Computed values

Crystal & Method & Remark & Result \\
\hline
Fd-3m TiW(111) [bcc (111)] on P63/mmc SrAgP(0001) & r²SCAN+rVV10 & - & shortest distance across 2.50 Å; interface dipole -1.18 eV \\
Fd$\bar{3}$m MgIn$_2$S$_4$ (100)/Ibam SiS$_2$ (010) & r²SCAN+rVV10 with HSE06 band edges & - & valence offset (film less substrate) -0.383 eV; conduction offset (film less substrate) -1.53 eV \\
I4/m XeIF7(001) on I-42d CaGeN2(110) & r²SCAN+rVV10 with HSE06 band edges & - & valence offset (film less substrate) -1.01 eV; conduction offset (film less substrate) -0.331 eV \\
Pnma LaInO$_3$ (001)/F$\bar{4}$3m InP (110) & r²SCAN+rVV10 with HSE06 band edges & - & valence offset (film less substrate) -1.63 eV; conduction offset (film less substrate) 1.33 eV \\
W3N on amorphous HfSiO4 & r2SCAN & a learned potential made the glass; this method failed a lab check: effective work function on HfO₂ & effective work function 4.32 eV \\
Fm$\bar{3}$m CaO (100)/R$\bar{3}$m RbTmO$_2$ (10$\bar{1}$1), lattice match 2 & r²SCAN+rVV10 with HSE06 band edges & 4f levels left out & valence offset (film less substrate) 1.25 eV; conduction offset (film less substrate) 1.44 eV \\
Cmc2$_1$ WP$_2$ (010) grown on Fm$\bar{3}$m Cu (100) & r²SCAN+rVV10 & - & work of separation 2.33 J/m²; shortest distance across 2.21 Å; contact potential 0.363 eV \\
I4/mmm Li2CN2(101) on P42/mnm TiO2(100), fit 2 & r²SCAN+rVV10 & - & work of separation 0.527 J/m²; shortest distance across 1.92 Å; interface dipole -1.50 eV \\